Simulation summary

Formula & Space group & Case & Theory & Remark & Result & experimental value \\
\hline
LiRh2In & #225 & - & vdW-DF-cx & - & density of states N(E) averaged over approximately EF ± 0.2 eV 0.823 states/eV per atom; Fermi velocity averaged over the Fermi surface 4.581 10⁵ m/s & - \\
IrAl5 & #47 & - & DFT-HSE06 & doubtful: it includes the strain energy of another functional's geometry & E_form -0.4 eV per atom & - \\
WGe & #198 & [111] axis strained uniaxially by -1.5% & SevenNet-l3i5 (machine-learned potential) & - & atomic volume 15 Å³ per atom & - \\
MoAlSi & Fdd2 & on the lattice of TaAlSi & PBEsol+DMFT & - & largest screened d-shell local moment in the paramagnetic phase 0.181 μ_B; largest instantaneous d-electron local moment 1.760 μ_B; quasiparticle mass enhancement 1/Z 1.142 & - \\
SeO3 & Pnna & - & DFT-PBEsol & - & wavenumber of the lowest-lying optical phonon at the Brillouin zone centre (negative if imaginary) 73.81 cm⁻¹ & - \\
ScMo5 & #12 & +1.5% biaxial strain parallel to (001), zero out-of-plane strain & DFT-PBEsol & - & wavenumber of the lowest-lying optical phonon at the Brillouin zone centre (negative if imaginary) 137.4 cm⁻¹ & - \\
TaPdAl & I4mm & - & DFT-r2SCAN & - & electrical resistivity at 300 K 15 μΩ-cm & - \\
Cs2Li4PSb & #25 & - & MACE-MPA-0 (machine-learned potential) & - & E_form -0.5 eV per atom & - \\
chalcopyrite lithium indium telluride & - & under biaxial strain of +2.4% in the (110) plane & r²SCAN+D3(BJ) & without LO-TO splitting & ω_max(Γ) 317 cm⁻¹ & - \\
Sc2MnNi2Sn & #164 & - & DFT-PBEsol & - & transverse acoustic velocity vT in polycrystalline form 2.344 km s⁻¹; Debye temperature from elastic constants 312.8 K & - \\
ordered ScP0.25Sb0.75 & #65 & - & PET-OMAD-S (machine-learned potential) & - & Voigt–Reuss–Hill shear modulus 38.76 GPa; E_Hill 98.56 GPa; ν_VRH 0.272; vL (polycrystal) 4.850 km s⁻¹; transverse acoustic velocity vT in polycrystalline form 2.716 km s⁻¹; Debye temperature from elastic constants 317.6 K & - \\
Ti3S3SeTe2 & P31m & - & rev-vdW-DF2 & - & atomic volume 23 Å³ per atom & - \\
AgIr7 & #123 & under biaxial strain of -1.5% in the (110) plane & rSCAN & - & density of states N(E) averaged over approximately EF ± 0.2 eV 0.845 states/eV per atom & - \\
LiMgBO3 (lithium magnesium borate) & #2 & with the lattice vectors of LiCdBO3 & DFT-r2SCAN & without LO-TO splitting & ω_max(Γ) 1233 cm⁻¹ & - \\
Pd5SnAs & #123 & - & DFT-PBEsol & - & atomic volume 16 Å³ per atom & - \\
WZrSi2 & #11 & with the lattice vectors of WTiSi2 & DFT-PBEsol & - & electrical resistivity at 300 K 59 μΩ-cm & - \\
BaAuCu & #187 & - & DFT-PBEsol & - & electrical resistivity at 300 K 16 μΩ-cm & - \\
AuScO2 & #166 & - & OFR2 & - & atomic volume 14 Å³ per atom & - \\
Cu5InP & #123 & - & DFT-PBEsol & - & single-crystal elastic constant C33 189.3 GPa; single-crystal elastic constant C44 49.27 GPa; ν_VRH 0.343; vL (polycrystal) 4.921 km s⁻¹; transverse acoustic velocity vT in polycrystalline form 2.407 km s⁻¹; Debye temperature from elastic constants 338.7 K & - \\
ThO2 (thorium dioxide) & #225 & P = 3 GPa & DD-RSH-CAM & - & calculated minimum direct energy gap 7.484 eV & ThO2 (Fm-3m) at ambient pressure: band gap = 5.5 eV (approximate) \\
AuS2Br & #20 & - & rVV10 & without LO-TO splitting & ω_max(Γ) 595 cm⁻¹ & - \\
Ir3In2Al & #123 & under biaxial strain of +2.4% in the (001) plane & DFT (LDA) & - & density of states N(E) averaged over approximately EF ± 0.2 eV 0.330 states/eV per atom & - \\
TaO2F (tantalum dioxyfluoride) & #74 & - & DFT-PBEsol & - & calculated minimum direct energy gap 2.524 eV & TaO2F (Pm-3m): optical gap = 4.1 eV (powder, diffuse reflectance) \\
Cd2GaPN4 & #31 & with the lattice vectors of Cd2InPN4 & SOGGA11-X & - & calculated VBM–CBM gap 3.6 eV & - \\